r2SCANh predicts that Zn2Ti3O8 in P63mc has an E_form of -2.82 eV atom⁻¹.
r2SCAN predicts that cryolite-type sodium hexafluoroindate has an E_form of -2.95 eV atom⁻¹.
HSEsol gives InSbTe3 in R3m an E_form of -0.24 eV atom⁻¹.
r2SCANh gives InAsTe3 in P2_1/m an E_form of -0.20 eV atom⁻¹.
r2SCAN predicts that La6IrO12 in R-3 has an E_form of -3.13 eV atom⁻¹.
r2SCAN predicts that TmNi6Si4 in P-6m2 has an E_form of -0.69 eV atom⁻¹.
r2SCANh predicts that SrCa4O5 in C2/m has an E_form of -3.15 eV atom⁻¹.
r2SCAN+U predicts that Ca4Y2Al7Cr2SiO24 in P1 has an E_form of -3.24 eV atom⁻¹.
HSE06+D3 gives HgZnSn2As4 in I-4 an E_form of -0.12 eV atom⁻¹.
r2SCAN gives CaLuMn4Si4 in P4/mmm an E_form of -0.53 eV atom⁻¹.
r2SCAN gives Hf2CuGa3 in P3m1 an E_form of -0.45 eV atom⁻¹.
r2SCAN gives MgZrO3 (magnesium zirconate) in R-3 an E_form of -3.38 eV atom⁻¹.
r2SCAN gives BaIn2O4 in P21/c an E_form of -2.15 eV atom⁻¹.
r2SCAN gives Zr2AlN in P6_3/mmc an E_form of -1.21 eV atom⁻¹.
r2SCAN predicts that Zr2FeGe2 in C2/m has an E_form of -0.68 eV atom⁻¹.
r2SCAN gives TaNb2VTe8 in R3m an E_form of -0.47 eV atom⁻¹.